## amorphous SiO₂ with 4.1 OH per 100 Å² of surface, reaction O-H* + Ir(MeCp)(chd) → O-Ir(chd)* + MeCpH (Ir(MeCp)(chd) = (1,3-cyclohexadiene)(methylcyclopentadienyl)iridium) at a full inhibitor layer of (dimethylamino)trimethylsilane (bound by SiMe3(NMe2) + H* → SiC3H9* + C2H7N; 2.8 per nm²), less one molecule per cell,, lateral cell area: 1.45 nm²
ωB97M-V//r2SCAN+rVV10 results
remark: not checked against measurements; one patch of a glass that a learned potential made; the slab has a lower form
saddle-point energy relative to the isolated reactants: 1.48 eV
activation energy E_a referenced to the adsorbed state: 2.29 eV
transition-state energy difference between the inhibited and uninhibited surfaces (inhibited − uninhibited, each at its best site): 0.48 eV
reaction energy before product desorption, relative to the separated reactants: 0.66 eV
overall reaction energy, separated reactants to separated products: 1.35 eV

## TiN(111), with a full layer of O in the places of the next N, and H on one O in three, carrying the product of O-H* + CoCp(CO)2 → O-Co(CO)2* + CpH, reaction Co(CO)2* + H2 → CoH(CO)2* + H* (with that H on an atom that held the fragment), lateral cell area: 0.93 nm²
rev-vdW-DF2//r2SCAN+rVV10 results
remark: not checked against measurements; includes a rearrangement of the surface; the precursor's own reaction is doubtful
activation energy E_a referenced to the adsorbed state: 0.59 eV

## hydroxylated (1̄11) surface of monoclinic HfO₂ with terminal and bridging OH coverages of 2.3 and 2.3 nm⁻², respectively, reaction O-[C3H9Si]* + Ru(EtCp)2 → O-Ru(EtCp)* + [C3H9Si]EtCp (Ru(EtCp)2 = bis(ethylcyclopentadienyl)ruthenium) at a full inhibitor layer of (dimethylamino)trimethylsilane (bound by SiMe3(NMe2) + H* → SiC3H9* + C2H7N; 3.1 per nm²), lateral cell area: 1.31 nm²
r2SCAN+rVV10 results
remark: not checked against measurements; crowded by its periodic images; from a constrained structure, not a true saddle
activation energy E_a referenced to the adsorbed state: 6.00 eV

## clean (110) surface of tungsten, reaction MoOF4 → MoF4* + O* at a full inhibitor layer of butanethiol (bound by BuSH → C4H9S* + ½ H2; 6.1 per nm²), lateral cell area 1.48 nm², under 10 Pa of gas
transition-state theory on r2SCAN+rVV10 results
remark: not checked against measurements; from a constrained structure, not a true saddle; the adsorbed precursor is ionized, so this holds only at about one per cell; the inhibitors move aside, over an unknown barrier; the top may be a constrained point on the way into the layer; with estimated vibrations
log₁₀ of the Arrhenius prefactor for the surface reaction starting from the adsorbed state, in s⁻¹, at 400 °C: 12.2
common logarithm of the forward reaction rate coefficient (per second, from the adsorbed state) at 400 °C: -0.2

## clean (0001) surface of ruthenium, reaction Hf(NMe2)4 → C8H23HfN4* + H* (by C-H scission; Hf(NMe2)4 = tetrakis(dimethylamido)hafnium) at a full inhibitor layer of CF3C2H4SH (bound by CF3C2H4SH → C3H4SF3* + ½ H2; 5.7 per nm²), lateral cell area: 1.57 nm²
rev-vdW-DF2//r2SCAN+rVV10 results
remark: not checked against measurements; a surface atom is drawn up, over an unknown barrier; from a constrained structure, not a true saddle
saddle-point energy relative to the isolated reactants: 5.39 eV
activation energy E_a referenced to the adsorbed state: 5.84 eV
transition-state energy difference between the inhibited and uninhibited surfaces (inhibited − uninhibited, each at its best site): 8.23 eV

## clean (111) surface of copper, (1-ethyl-1,4-cyclohexadiene)(ethylbenzene)ruthenium adsorbed on a full inhibitor layer of aniline (bound by aniline → C6H6N* + ½ H2; 5.4 per nm²), lateral cell area 1.48 nm², under 10 Pa of gas
transition-state theory on r2SCAN+rVV10 results
remark: not checked against measurements; with estimated vibrations
log10 θ_mol,eq (fractional, non-reactive) at 250 °C: -9.5